When SOCl2 in P21/m (at 4 GPa) is calculated with MACE-MPA-0+D3(BJ) (machine-learned potential), the volume is 20 Å³/atom.

When AuLaSrSTe2 in Cmcm, #63 (+1.6% biaxial strain in the (001) plane) is calculated with r²SCAN (remark: without LO-TO splitting), the highest zone-center phonon is 242 cm-1.

When ordered Mg0.25Cd0.5Zn0.25Se in Cm, #8 is calculated with r²SCAN, the formation energy is -0.9 eV/atom.

We ran vdW-DF-C09 on RhRuBa2Ge2 in P-4m2, #115 (remark: without LO-TO splitting) and found that its highest zone-center phonon is 239 cm-1.

When HfPt2S3Se3 in Cm is calculated with HSE06+D3(BJ), the electron effective mass is 0.41 m_e.

When InAgAuCu in I-4m2, #119 is calculated with r²SCAN (remark: without LO-TO splitting), the highest zone-center phonon is 156 cm-1.

When CdYZn4 in P6/mmm is calculated with HISS, the theoretical band gap is 0.0 eV.

We ran SCAN+rVV10 on BiAsSeTe2 in R-3m, #166 and found that its formation energy is -0.1 eV/atom.

When magnesium indium selenide (MgIn2Se4) in I-42m, #121 is calculated with PBEsol, the formation energy is -0.7 eV/atom.

When K2AsOF5 in I4mm is calculated with r2SCAN+D4, the theoretical band gap is 4.3 eV.

We ran r2SCAN+D3(BJ) on ordered SnS0.5Se0.5Te in Pm, #6 and found that its volume is 28 Å³/atom.

We ran r²SCAN on AlCr2B in P63/mmc, #194 (+0.8% uniaxial strain along [11-20]) (remark: without LO-TO splitting) and found that its highest zone-center phonon is 719 cm-1.